{"compound": "Al migration along the Σ5 (310)[001] symmetric tilt grain boundary in fcc Ir", "method": "r2SCAN meta-GGA", "remark": "this method missed its lab check", "substitutional Al energy relative to the most stable Al site there [eV]": 0.00, "energy of the Al–vacancy complex on Ir sites above the most stable Al configuration there [eV]": 1.30, "energy of the Al interstitial/interstitialcy relative to the lowest-energy Al configuration there [eV]": 0.72}
{"compound": "Al diffusion along the Σ19 (331)[1-10] symmetric tilt grain boundary in fcc Cu", "method": "r2SCAN meta-GGA", "remark": "this method missed its lab check", "substitutional Al energy relative to the most stable Al site there [eV]": 0.00, "energy of the Al–vacancy complex on Cu sites above the most stable Al configuration there [eV]": 0.74, "energy of the Al interstitial/interstitialcy relative to the lowest-energy Al configuration there [eV]": 0.78}
{"compound": "Al diffusion along the Σ5 (001) twist grain boundary in bcc Mo", "method": "RPBE", "remark": "the same calculation in r2SCAN missed its lab check", "substitutional Al energy relative to the most stable Al site there [eV]": 0.00, "energy of the Al–vacancy complex on Mo sites above the most stable Al configuration there [eV]": 1.33, "energy of the Al interstitial/interstitialcy relative to the lowest-energy Al configuration there [eV]": 1.36}